- SrAl12 in I4/mmm: r2SCAN elastic constant (C11) 131 GPa, elastic constant (C12) 37.9 GPa, elastic constant (C13) 53.1 GPa, elastic constant (C33) 114 GPa, elastic constant (C44) 33.2 GPa, elastic constant (C66) 21.9 GPa
- La2Cr3O12 in Fddd: r2SCAN elastic constant (C44) 37.4 GPa, elastic constant (C55) 14.7 GPa, elastic constant (C66) 22.0 GPa
- La4Zn2N in C2/m: r2SCAN elastic constant (C44) 24.1 GPa, elastic constant (C55) 23.9 GPa, elastic constant (C66) 18.9 GPa, elastic constant (C15) 0.6 GPa, elastic constant (C25) -6.3 GPa, elastic constant (C35) 3.2 GPa
- ScTiAu6 in Pmm2: r2SCAN elastic constant (C44) 56.7 GPa, elastic constant (C55) 43.0 GPa, elastic constant (C66) 32.5 GPa
- Ag5F7 in P-1: r2SCAN elastic constant (C45) -3.9 GPa, elastic constant (C46) 1.6 GPa, elastic constant (C56) -3.1 GPa
- VAlGe in P3212: r2SCAN elastic constant (C11) 248 GPa, elastic constant (C12) 45.6 GPa, elastic constant (C13) 50.5 GPa, elastic constant (C33) 286 GPa, elastic constant (C44) 57.6 GPa, elastic constant (C15) -3.9 GPa
- α-BP3N6: r2SCAN elastic constant (C46) 46.1 GPa
- C12H26Br2N2O2 in P-1: r²SCAN+rVV10 elastic constant (C44) 9.0 GPa, elastic constant (C55) 6.1 GPa, elastic constant (C66) 10.8 GPa, elastic constant (C14) -1.2 GPa, elastic constant (C15) 0.1 GPa, elastic constant (C16) -6.0 GPa
- perovskite EuScO3: r2SCAN elastic constant (C44) 91.6 GPa, elastic constant (C55) 78.6 GPa, elastic constant (C66) 96.9 GPa
- ScFeRuP2 in I-4m2: r2SCAN elastic constant (C11) 343 GPa, elastic constant (C12) 138 GPa, elastic constant (C13) 114 GPa, elastic constant (C33) 327 GPa, elastic constant (C44) 91.1 GPa, elastic constant (C66) 142 GPa
- NbFe2B4 in Immm: r2SCAN elastic constant (C11) 549 GPa, elastic constant (C12) 134 GPa, elastic constant (C13) 92.5 GPa, elastic constant (C22) 427 GPa, elastic constant (C23) 129 GPa, elastic constant (C33) 503 GPa
- Ca5GaAl4Si5 in P-6m2: r2SCAN elastic constant (C11) 149 GPa, elastic constant (C12) 57.1 GPa, elastic constant (C13) 26.0 GPa, elastic constant (C33) 66.9 GPa, elastic constant (C44) 40.7 GPa
- hexagonal Ce2O3: r²SCAN+U elastic constant (C11) 219 GPa, elastic constant (C12) 129 GPa, elastic constant (C13) 86.5 GPa, elastic constant (C33) 143 GPa, elastic constant (C44) 64.4 GPa, elastic constant (C14) 31.8 GPa
- Y3NiZn2Al3 in P-62m: r2SCAN elastic constant (C11) 141 GPa, elastic constant (C12) 40.2 GPa, elastic constant (C13) 70.8 GPa, elastic constant (C33) 119 GPa, elastic constant (C44) 80.1 GPa
- Fe7Co4Ga in P-1: r2SCAN elastic constant (C45) 31.3 GPa, elastic constant (C46) -1.7 GPa, elastic constant (C56) 0.9 GPa
- NiPdF6 in R-3: r²SCAN+U elastic constant (C11) 83.4 GPa, elastic constant (C12) 10.7 GPa, elastic constant (C13) 44.6 GPa, elastic constant (C33) 112 GPa, elastic constant (C44) 55.9 GPa, elastic constant (C14) -23.5 GPa